wurtzite GaN, point defect Sc_{Ga}
functional: r2SCAN
net atomic charge of Sc from Bader analysis, defect charge state 0: 1.89 e

ScF3(100) at its fivefold site, top Sc atom (originally bonded to 5 F) carrying 2 CO, 1.62 nm² cell
functional: r2SCAN+rVV10
remark: a state may be metastable
Bader charge q of the scandium atom: 2.26 e
sum of the Bader charges of the ligands: 0.05 e
Sc atom outward displacement: -0.05 Å
smallest bond length linking the scandium atom to the surface: 1.99 Å
number of surface bonds retained by the Sc atom: 5